Compound & Space group & System & Theory & Remark & Isotropic hyperfine interaction with the oxygen-17 nucleus [MHz] & Anisotropic part b of the ¹⁷O hyperfine interaction (A∥ = a$_{iso}$ + 2b) [MHz] \\
\hline
monoclinic hafnium oxide & P2$_1$/c & substitutional Ca on the Hf site paired with a vacancy on the O sublattice, charge -1, spin 1/2, on the O site with 3 Hf at a mean 2.08 Å, about C1 symmetry, nucleus: O with 3 Hf at 2.06 to 2.11 Å, 2.11 Å from the atom with the most spin & r²SCAN on HSE06 geometries & in a test radical the isotropic part was over 25% off the all-electron value & -9.66 & -3.65 \\
beta-Ga2O3 & C2/m & Fe on Ga's site next to In on Ga's site, charge +1, spin 2, on the Ga site with 6 O at a mean 2.00 Å and the Ga site with 6 O at a mean 2.00 Å, about C1 symmetry, nucleus: O with 1 Fe at 1.85 Å and 2 Ga at 1.88 to 2.01 Å, 1.85 Å from the atom with the most spin & r²SCAN on HSE06 geometries & the ground state is unsure; in a test radical the isotropic part was over 25% off the all-electron value & -11.3 & -3.21 \\